Simulation summary

With DD-RSH-CAM, we obtain for monoclinic SnS2O8 (C2/m, no. 12) (under an applied pressure of 2 GPa) a theoretical smallest direct gap of 7.251 eV.

Calculations on orthorhombic PbSnTeSe (Pmm2, no. 25) (-1.5% [100] uniaxial strain) with CAM-B3LYP (remark: doubtful) yield a theoretical smallest direct gap of 2.790 eV.

With WC, we obtain for tetragonal Cs2Sr2PAs (P4mm, no. 99) a theoretical smallest direct gap of 1.130 eV.

With DD-RSH-CAM, we obtain for trigonal Ga2Al4P5As (P3m1, no. 156) (biaxially strained by -3% in the (0001) plane) a theoretical smallest direct gap of 2.916 eV and a median energy of the optical transitions of 5.729 eV.

With r²SCAN, we obtain for C5FeSe5 (C2/c) (+2% biaxial strain in the (100) plane, other dimensions held) a theoretical smallest direct gap of 1.891 eV.

With DD-r2SCANH, we obtain for orthorhombic SnCl3Br (Pmn2_1, no. 31) (under an applied pressure of 2 GPa) a theoretical smallest direct gap of 5.675 eV.

Calculations on monoclinic Cs2UO2I4 (C2/m, no. 12) with TPSSh yield a theoretical smallest direct gap of 2.049 eV.

With HSE06, we obtain for orthorhombic gallium orthovanadate (GaVO4) (Cmmm, no. 65) a theoretical smallest direct gap of 1.849 eV, a shear modulus (Hill average) of 110.6 GPa, a Young's modulus (Hill average) of 282.2 GPa, a Poisson's ratio (Hill average) of 0.275, a longitudinal speed of sound in a polycrystal of 8.253 km/s and a transverse speed of sound in a polycrystal of 4.596 km/s.

With DD-r2SCANH, we obtain for monoclinic C24H16N2 (P2_1/c, no. 14) a theoretical smallest direct gap of 3.220 eV.

Calculations on cubic zinc nitride fluoride (Zn2NF) (Fd-3m, no. 227) with HSE06 yield a theoretical smallest direct gap of 0.748 eV.

With r²SCAN, we obtain for rhombohedral Rb2KCu3Bi2 (R-3m, no. 166) (keeping the Rb2KCu3Sb2 lattice) a theoretical smallest direct gap of 1.459 eV.

Calculations on CH3SiNO (Pnma) with RS-DDH yield a theoretical smallest direct gap of 9.353 eV.

In experiments on BeTe (F-43m), the smallest direct gap is 4.1 eV (298 K). Calculations on wurtzite beryllium telluride with PBEsol yield a theoretical smallest direct gap of 2.739 eV.

Experiment gives ZnS (β, F-43m) a band gap of 3.6 eV (0 K). Calculations on tetragonal zinc monosulfide (ZnS) (P4_2/mnm, no. 136) with HSE06 yield a theoretical smallest direct gap of 3.604 eV.

With r2SCAN+rVV10, we obtain for tetragonal barium lithium orthosilicate (Li2BaSiO4) (I-42m, no. 121) (biaxially strained by -1% in the (100) plane) a theoretical smallest direct gap of 5.454 eV.

Calculations on γ-magnesium dihydride (Pbcn, no. 60) (uniaxial strain ∥ [010]: +1.6%, transverse dimensions constant) with HSE06 yield a theoretical smallest direct gap of 4.964 eV, a hole mass (harmonic mean over directions) of 1.087 m_e, an energy relative to the unstrained cell of 0.601 meV/atom and a uniaxial stress, positive in tension of 1.410 GPa.